1. wurtzite ZnO [No. 186], P_O, charge 0, spin 1/2, about C1 symmetry, nucleus: Zn with 3 O at 1.94 to 1.97 Å and 1 P at 2.27 Å, 2.27 Å from the atom with the most spin: hybrid DFT (HSE06) (remark: the isotropic part lacks core polarization) smallest-magnitude principal value of the ⁶⁷Zn hyperfine tensor 10.1 MHz, zinc-67 hyperfine interaction along the principal axis of intermediate coupling strength 11.0 MHz, ⁶⁷Zn HFC tensor eigenvalue of greatest magnitude 27.8 MHz
2. gaseous GeF4(PH3), name: tetrafluoro(phosphine)germanium: ωB97M-V//ωB97X-D3(BJ) Ge 4s character of the excess-electron orbital in the fragmented anion 38 %, F 2p character of the excess-electron orbital in the fragmented anion 35 %, Ge 4p character of the excess-electron orbital in the fragmented anion 20 %, fraction of the fragmented anion's excess-electron orbital lying outside the occupied free-atom shells 5 %, r_rms of the excess-electron orbital (fragmented anion) 1.7 angstrom
3. reaction of adsorbed NbBr2 with adsorbed H to form adsorbed NbBr and adsorbed HBr on the Si-terminated (10-12) facet of NbSi2: harmonic transition-state theory on optB88-vdW//rev-vdW-DF2 (remark: the same calculation in rev-vdW-DF2 missed its lab check on barriers) log10 kb (s⁻¹ per site, unit coverages) at 300 °C 12.1
4. diamond cubic Si [No. 227], (Sn_Si + B_Si) complex, charge -1, C3v symmetry, local vibrational mode: the highest of 2, 2-fold degenerate: RPBE at r²SCAN's lattice harmonic frequency calculated in the 64-atom host supercell with one k-point 658 cm^-1
5. Mo(CO)6/α-quartz SiO2(0001) (bare, Si–O–Si-terminated), non-dissociative adsorption, θ = 0.70 nm⁻²: r²SCAN+rVV10 shortest nonbonded O···O distance between adsorbate and surface 3.04 angstrom
6. COH on Ir(111): rev-vdW-DF2 net adsorbate charge (Bader partitioning of the electron density) -0.21 e, work-function difference between the surface with and without the adsorbate, one adsorbate per 1.03 nm² -0.36 eV, wavenumber of the stiffest harmonic adsorbate mode 3553 cm^-1
7. splitting of CH3NH* into CH3* + NH* on the mixed aluminum/rhodium-terminated RhAl(110) surface: r²SCAN+rVV10//rev-vdW-DF2 (remark: the same calculation in rev-vdW-DF2 missed its lab check) activation energy (Ea) relative to the adsorbed reactant state 1.71 eV
8. clean Ru(0001) single-crystal surface, ordered monolayer of the phosphonic acid C4H11O3P (R-PO(OH)2 → RPO3* + H2, R = butyl), 4.54 molecules/nm², 2 per cell: rev-vdW-DF2 (remark: this kind of calculation missed its lab check) film thickness from the topmost atom of the uncoated substrate to the topmost atom of the monolayer, ignoring hydrogen 7.0 angstrom
9. amorphous HfO2 with 6.7 OH per nm², surface Hf atom (bonded to 6 O, and to O of the adsorbate; 3.2 Å below the adsorbate-free surface's top heavy atom) beside intact adsorbed SiMe3(OEt), coverage 0.84 per nm²: r²SCAN+rVV10 (remark: one small patch, and a learned potential made the glass) distance from Hf to its nearest bonded O neighbour 2.01 angstrom, longest Hf–O bond length 2.27 angstrom, length of the Hf-O bond to the adsorbed species 2.42 angstrom
10. substitutional W at a top-layer Si site of Co/Si-terminated CoSi(100): RPBE on rescaled rev-vdW-DF2 geometries (remark: the same calculation in rev-vdW-DF2 missed its lab check on pure metals) ΔE_seg (this site minus the equivalent site at 4.4 Å depth) 0.14 eV
11. Pt2Si [No. 139], [110] tensile deformation with full transverse and shear relaxation: DFT (r2SCAN) (remark: past the peak, where the crystal may have given way) ΔV/V0 at 2.5% tensile strain 0.7 %
12. zinc-blende GaAs [No. 216], O_As, charge 0, spin 1/2, about C3v symmetry, nucleus: As with 4 Ga at 2.44 to 2.46 Å, 2.46 Å from the atom with the most spin, mean of 3 alike: hybrid DFT (HSE06) (remark: this charge is never the stable one) ⁷⁵As NQCC 17.4 MHz, asymmetry parameter of the electric-field-gradient (EFG) tensor 0.50, spin density integrated over the atom's Voronoi cell 0.053 electrons, s contribution to the site's PAW-sphere spin magnetisation 0.004 electrons, p-orbital spin population in the atom's PAW sphere 0.020 electrons, atomic d spin population ρd (PAW sphere) 0.002 electrons